Simulation summary

RPBE ΔSCF on r²SCAN+rVV10 geometries gives a C atom (bonded to H and 2 C, and to 3 Mo of the surface; one of 2 alike) of intact adsorbed RuCp2 on bare (110)-oriented molybdenum surface (adsorbed at an areal density of 0.89/nm²) (remark: its lab check passed, but had no case like this; partly dissociated, with a bond stretched by over 18%) a C 1s binding energy (referenced to the Fermi level, calibrated to one measured line) of 284.63 eV.
scalar-relativistic r²SCAN gives a single gas-phase pair of neutral Be and As atoms (unrestricted formalism, lowest electronic state obtained) a ⟨S²⟩ at 0.1 Å of 0.75, a ⟨S²⟩ at 0.125 Å of 0.75, a ⟨S²⟩ at 0.15 Å of 0.75, a ⟨S²⟩ at 0.2 Å of 0.75, a ⟨S²⟩ at 0.25 Å of 0.75 and a ⟨S²⟩ at 0.3 Å of 0.75.
rev-vdW-DF2 gives the decomposition of chemisorbed or physisorbed CO2 to surface-bound CO and O on Co/Si-terminated CoSi2(110) (remark: this method missed its lab check) an activation barrier relative to the adsorbed reactant of 0.39 eV and an ETS − E(gas-phase reactant) of -0.29 eV.
ωB97X-D3(BJ) predicts that the gas-phase reaction GaF3 + HI → GaF2I + HF has a change in entropy from reactants to products at 298 K and 1 bar of 6.1 J/(mol K) and a zero-point energy difference (products minus reactants) of 6.6 kJ mol⁻¹.
r²SCAN molecular dynamics gives the recoil ejection of O from the surface of initially bare TiN(100), then modified (N replaced by O: 8.4 per nm²) (O sitting 0.18 Å below the top atom, 5-fold coordinated to substrate Ti, one run after a 9.712 eV kick straight out along the normal, lateral cell area 0.71 nm², 0 K) an instantaneous Ek of O in the surface-normal direction at 5.03 fs of 9.22 eV, an instantaneous Ek of O in the surface-normal direction at 10.28 fs of 7.96 eV, an instantaneous Ek of O in the surface-normal direction at 15.07 fs of 6.37 eV, an instantaneous Ek of O in the surface-normal direction at 21.73 fs of 4.29 eV, an instantaneous Ek of O in the surface-normal direction at 29.98 fs of 2.78 eV and an instantaneous Ek of O in the surface-normal direction at 38.29 fs of 2.02 eV.
HSE06 (partly with r²SCAN force constants) + T-matrix and Boltzmann transport predicts that substitutional Pt on the C site (Pt(C)) in 4H-SiC (4H phase, k-type C position, uncharged, defect conc. 1E20/cm3) (remark: the same calculation in r2SCAN missed its lab check; from a small supercell, whose images affect the defect strongly) has an average mass-only phonon-defect scattering rate at 2 THz of 5.1 ns⁻¹, an average mass-only phonon-defect scattering rate at 3 THz of 68 ns⁻¹, an average mass-only phonon-defect scattering rate at 4 THz of 830 ns⁻¹, an average mass-only phonon-defect scattering rate at 6 THz of 140 ns⁻¹, an average mass-only phonon-defect scattering rate at 8 THz of 63 ns⁻¹ and an average mass-only phonon-defect scattering rate at 12 THz of 80 ns⁻¹.
RPBE//rev-vdW-DF2 predicts that the reaction CH2C* → CHC* + H* on Si-terminated IrSi(011) (axes b < a < c) has an activation barrier relative to the adsorbed reactant of 1.28 eV.
r²SCAN molecular dynamics gives a knocked-on nitrogen atom in Si3N4 (β-Si3N4, PKA on a threefold axis and bonded to 3 Si, 182-atom supercell, 0 K, recoil direction ~3° from [11-20], 22° from the direction to a bonded neighbor, impact parameter 0.2 Å with the N atom 4.8 Å ahead) a peak kinetic energy of the most energetic secondary recoil for a primary recoil of 11.9 eV of 4.3 eV, a peak kinetic energy of the most energetic secondary recoil for a primary recoil of 17.2 eV of 6.5 eV, a peak kinetic energy of the most energetic secondary recoil for a primary recoil of 20.6 eV of 7.9 eV, a peak kinetic energy of the most energetic secondary recoil for a primary recoil of 24.8 eV of 9.6 eV, a peak kinetic energy of the most energetic secondary recoil for a primary recoil of 29.7 eV of 11.4 eV and a peak kinetic energy of the most energetic secondary recoil for a primary recoil of 32.6 eV of 12.5 eV.
ωB97M-V//PBE0-D3(BJ) predicts that the gas-phase reaction GaCl(NMe2)2 → GaCl(NMe2) + NMe2 (remark: not checked against measurements) has a bond dissociation energy at 298 K (as an enthalpy) of 303.7 kJ mol⁻¹, a Gibbs free energy of reaction at 298 K and 1 bar of 246 kJ mol⁻¹, a Gibbs free energy of reaction at 500 K and 1 bar of 207 kJ mol⁻¹ and a Gibbs free energy of reaction at 700 K and 1 bar of 168 kJ mol⁻¹.
B2GP-PLYP-D3(BJ)//ωB97X-D3(BJ) gives gaseous ReS (name: rhenium monosulfide) (remark: not checked against measurements; includes a large, rough spin-orbit shift; a ground state's spin is unsure) a VEA of 2.07 eV and an adiabatic electron affinity Eea of 2.07 eV.
B2GP-PLYP-D3(BJ)//ωB97X-D3(BJ) gives ion-pair production in the gas phase (e + NFBr2 → NFBr⁺ + Br⁻ + e) (remark: not checked against measurements) a thermochemical onset at 0 K of 8.22 eV.
r²SCAN-D4//PBE0-D3(BJ) gives the gas-phase reaction SiMe3(NC4H8) + NH3 → SiMe2(NH2)(NC4H8) + CH4 (NC4H8: pyrrolidino) a reaction enthalpy ΔHr at T = 298 K of -65.5 kJ mol⁻¹.
r²SCAN+rVV10 predicts that the reaction Si-H + HBr → Si-Br + H2 of one molecule with one Si-H bond in hydrogenated silicon nitride glass (SiN:H, H atomic fraction 20%) represented by Si44N62H26 (at one 1.48 Å Si–H bond selected for a low product energy, attacked Si coordinated by 1 H and 3 N, leaving H by 1 Si) (remark: barely checked against measurements; the glass is a bond-switching model; probably about 0.2 eV too low, to judge by coupled cluster on molecules) has an energy of the transition state with respect to the separated reactants (free molecule and glass) of 0.90 eV and a ΔE‡ relative to the molecule's lowest minimum beside the bond of 1.62 eV.
HSE06 (relaxed in HSE06) gives missing oxygen atom in amorphous In-Ga-Zn oxide with In, Ga and Zn in the atomic ratio 1:1:4 (156-atom cell, configuration 3) (remark: a learned potential made the glass; not checked against measurements; the RPA puts such levels lower in energy) a (+2/0) charge transition level below the conduction band minimum, between the most stable site of each charge state of 0.04 eV.
r²SCAN on r²SCAN+rVV10 geometries predicts that a Si atom (bonded to O and 3 C) of intact adsorbed SiMe3(OEt) on amorphous HfO2 with 6.7 OH per nm² (coverage 0.84 per nm²) (remark: one small patch, and a learned potential made the glass) has a ground-state QTAIM charge of Si of 2.90 e, a Bader charge on Si in the core-hole state, including the charge of the hole of 2.13 e and an adsorbate Bader electron gain in the core-hole state (overstates charge transfer) of 0.10.
scalar-relativistic LDA gives a single gas-phase pair of neutral As and Pb atoms (lowest-lying state found, central collision (b = 0), energy in the centre-of-mass frame) (remark: not checked against measurements; lacks spin-orbit coupling, which matters here) a minimum interatomic separation R_min in a collision at 1 eV of 1.863 Å, a minimum interatomic separation R_min in a collision at 3 eV of 1.793 Å, a minimum interatomic separation R_min in a collision at 10 eV of 1.641 Å, a minimum interatomic separation R_min in a collision at 30 eV of 1.435 Å and a minimum interatomic separation R_min in a collision at 100 eV of 1.174 Å.
r²SCAN on r²SCAN+rVV10 geometries predicts that the reaction Si-O + HCl → Si-Cl + H-O of one molecule with one Si-O bond in FSG dielectric (SiOF) with [F] = 7 at.% (Si36F8O68) (at one 1.62 Å bond picked for a low product, with the attacked Si bonded to 1 F and 3 O, and the leaving O to 2 Si at an angle of 135° to the bond) (remark: the same calculation in r2SCAN+rVV10 missed its lab check on reaction energies; the glass is a bond-switching model) has a reaction energy ΔE referenced to the isolated molecule and the bare glass, negative if favorable of -0.02 eV.
ωB97X-D3(BJ) gives the gas-phase formation of Ta(SiH3)(CH3)2Cl2 and CH4 from Ta(CH3)3Cl2 and SiH4 by silylation a newly formed Ta–Si bond distance in product 1 of 2.62 Å, a Mayer bond order (MBO) of the newly formed Ta–Si bond in the first product of 1.01, a Hirshfeld charge of Ta in the first product of 0.57 e, a r(H–C) for the bond formed in the second product of 1.10 Å and a Mayer bond order between the newly bonded H and C atoms in the second product of 1.00.
LAK + Landauer transport predicts that the [1-10] symmetric tilt grain boundary Σ17(223) of fcc gold (remark: the same calculation in r2SCAN missed its lab check) has a resistance-area product of 0.188 fΩ m², a R̄ of 13.8 % and a specific Landauer conductance (per unit area) of 0.7362 ×10¹⁵ S/m².
PBE0-D3(BJ)//ωB97X-D3(BJ) gives gaseous SnFI3 (name: fluorotriiodotin) (remark: not checked against measurements) an ionisation energy (vertical) of 9.53 eV, an adiabatic ionization energy (AIE) of 9.41 eV and an adiabatic electron affinity Eea of 2.82 eV.
B2GP-PLYP-D3(BJ)//ωB97X-D3(BJ) predicts that the gas-phase dissociation c-C4H8 → C4H7 (SMILES [CH]1CCC1) + H (parent molecule: cyclobutane) (remark: not checked against measurements) has a BDE(0 K) of 4.13 eV.
r²SCAN+rVV10 predicts that the band of the Si-C stretch of CH3 bonded to Si (mixed with the wag of SiH2 bonded to C and Ge; one mode per cell) at the reacting site after the step SiH3CH3(g) → SiH2CH3* + H* (at the two atoms of one dimer (bare Si and bare Ge)) on adsorbate-free Si(001)-(2x1) (A_cell = 2.4 nm²) (remark: not checked against measurements; this method's intensities are noisy on Si and Ge, and weak ones by twofold or more; the product may have lower forms) has an infrared intensity per cell for polarization perpendicular to the surface of 13 km/mol.
r²SCAN+rVV10 gives the 180° domain wall on the (11-20) plane in wurtzite ZnS (armchair domain wall between opposite polarities, -2% biaxial strain transverse to the polar axis) (remark: not checked against measurements) a domain-wall energy of 235.9 mJ/m², a domain-wall migration barrier per unit area of 155.0 mJ/m², an activationless field for motion of the whole domain wall at 0 K of 25 MV/cm and a polarization change across the domain wall of 136.1 μC cm⁻².
rev-vdW-DF2 predicts that the reaction Sc(N(CH3)2)* → Sc(CH3NCH2)* + H* on Al/Sc-terminated Al3Sc(111) has a C-H bond length in the transition state (breaking bond) of 1.86 Å, a TS imaginary mode frequency with a frozen slab (absolute value) of 175 cm^-1, a net atomic Bader charges summed over the adsorbate in the transition state of -0.03 e and a ZPE correction to the forward barrier of -0.16 eV.
RPBE on r²SCAN+rVV10 geometries predicts that a shorted capacitor of polar (Pca21) Hf0.5Zr0.5O2 (001) between Mo(110) electrodes (8 cation planes thick, ordered alloy, bcc Mo strained to fit the film, abrupt single-domain model, polarization counted from cubic fluorite, with 1/2 O removed and 1/2 F added for each outermost cation at its top interface, at the bottom electrode) (remark: the same calculation in r2SCAN+rVV10 missed its lab check; includes any change in the interface's bonding) has an electron barrier change ΔΦn upon polarization switching (away from the electrode minus toward it) of 0.21 eV.
r2SCAN predicts that C on O's site next to Sr on Hf's site in HfZrO4 (Pc) (polar orthorhombic phase, Hf and Zr in alternate (001) planes, charge +4, at a 3-fold site of O, C1 symmetry, local vibrational mode: the 5th highest of 5, mostly of atoms other than the defect's C) (remark: its lab check passed, but had no case like this; the structure changed as it relaxed; may lie within the host's longitudinal optical band) has a ν_harm of 796 cm^-1 and a vibrational frequency in the harmonic approximation with the defect's C labelled as ¹³C rather than ¹²C of 795 cm^-1.
rev-vdW-DF2 on r²SCAN+rVV10 geometries gives the reaction Si-O + NH3 → Si-NH2 + H-O of one molecule with one Si-O bond in amorphous SiO2 network (at the bond with the lowest TS energy found) (remark: barely checked against measurements; a learned potential made the glass; probably about 0.2 eV too low, to judge by coupled cluster on molecules) a ΔE‡ relative to the molecule's lowest minimum beside the bond of 0.52 eV.
RPBE gives cobalt migration along a Σ5 [001](210) symmetric tilt grain boundary of bcc-Nb (remark: the same calculation in r2SCAN missed its lab check; may depend on the cell's width) an activation energy for diffusion along [1-20] (including any defect formation energy) of 2.35 eV, a minimum activation energy over directions, referenced to bulk diffusion of -0.91 eV and an activation energy of the triple product sδD_gb minus that of bulk diffusion (easiest direction) of -1.63 eV.
ωB97M(2) with measured sublimation enthalpies and rev-vdW-DF2's formation energy of the solid predicts that the reaction 5 Rh(acac)(CO)2(g) + 3 SiHCl3(g) + 11/2 H2(g) → Rh5Si3(s) + 5 CH3CCH(g) + 5 CH2CO(g) + 10 CO(g) + 9 HCl(g) + 5 H2O(g) (acac: acetylacetonate) (remark: the same calculation in ωB97M-V missed its lab check) has a ΔHr at 298 K of 18.50 eV.
LAK on r²SCAN geometries gives an In atom (bonded to 6 O at 2.06 to 2.45 Å) in amorphous In2O3 (defect-free, quenched sample 2) (remark: such values missed their lab check, which had only other elements; a learned potential made the glass) a ¹¹⁵In quadrupolar coupling constant C_Q of -270 MHz.
PBE0-D3(BJ)/SMD//B3LYP-D4 predicts that the aqueous cleavage of the Si-N bond of Si(OSi(OH)3)(OH)2-NHSiH3 (a cluster model of nitride with silica on it) by H3PO4 (3 additional explicit water molecules, 1 M etchant, associative mechanism) (remark: this method missed its lab check) has a G(reactant complex) − G(separated reactants) at 25 °C of 8.2 kJ mol⁻¹, a ΔG of TS1 for Si-O bond formation at 25 °C with respect to the separate reactants of 25.5 kJ mol⁻¹, a Gibbs free energy change for forming the intermediate adduct from the separated reactants at 25 °C of -4.8 kJ mol⁻¹, a Gibbs free energy of TS2 (Si–N bond cleavage) relative to the separated reactants at 25 °C of 8.5 kJ mol⁻¹ and a Gibbs free energy of the product complex relative to the separated reactants at 25 °C of -49.5 kJ mol⁻¹.
rev-vdW-DF2 predicts that cyclo[C(CHCH3)CCHCHCH]* + * → cyclo[C(CHCH2)CCHCHCH]* + H* over Ru(10-15) has a C-H bond length in the transition state (breaking bond) of 1.18 Å, a TS imaginary mode frequency with a frozen slab (absolute value) of 113 cm^-1, a net atomic Bader charges summed over the adsorbate in the transition state of -0.82 e and a ZPE correction to the forward barrier of -0.05 eV.